First-principles data

calcium stannate (CaSnO₃) (R3c) by DFT (r2SCAN) => electronic permittivity 3.90, lowest optical vibration at Γ 167 cm⁻¹, highest vibration at Γ, with the longitudinal shift 736 cm⁻¹, mean frequency of the polar vibrations 227 cm⁻¹
NbO(PO4) (P4/n) by DFT (r2SCAN) => electronic permittivity 3.81, lowest optical vibration at Γ 72 cm⁻¹, highest vibration at Γ, with the longitudinal shift 1227 cm⁻¹
RbHgF3 (I4/mcm) by DFT (r2SCAN) => electronic permittivity 2.78, lowest optical vibration at Γ 21 cm⁻¹, highest vibration at Γ, with the longitudinal shift 446 cm⁻¹
sodium aluminate (NaAlO₂) (I4̄2d) by DFT (r2SCAN) => electronic permittivity 2.52, lowest optical vibration 145 cm⁻¹, highest vibration at Γ, with the longitudinal shift 918 cm⁻¹, polar coupling factor 1/ε∞ − 1/ε0 0.242